Simulation summary

* LaSO(110) (Cmce), 13.4 Å thin film: DFT (PBEsol) IP 3.4 eV
* zirconium nitride chloride (ZrNCl) (R-3m), atomically thin sheet, 1 monolayer: r2SCAN+D3(BJ) conduction band minimum below the vacuum level 4.7 eV